Calculations on rhombohedral InSbTe₃ (space group R3m, No. 160) with r²SCAN+rVV10 with the gap of HSE06, with independent particles yield a max. principal RI (λ = 1550 nm) of 4.28.
Calculations on tetragonal AgCuInGaTe₄ (space group I4̄, No. 82) with r²SCAN with the gap of HSE06, with independent particles yield a max. principal RI (λ = 1550 nm) of 3.14.
With r²SCAN+rVV10 with the gap of HSE06, with independent particles, we obtain for MgInGaS4 (space group I-4) a max. principal RI (λ = 1550 nm) of 2.27.
Calculations on triclinic LiGeSbSe₃ (space group P1, No. 1) (gap: G0W0, wavelength: 1550, height: 310) with r²SCAN+rVV10 with the gap of G0W0@r²SCAN, with independent particles yield a max. principal RI (λ = 1550 nm) of 5.75.